Simulation summary

Crystal  Symmetry  System  Method  Substitution energy E_sub [eV]
Ba1 Si2  P6/mmm  Eu-on-Ba substitution, site fraction 1/12  SevenNet-0 (machine-learned potential)  -0.1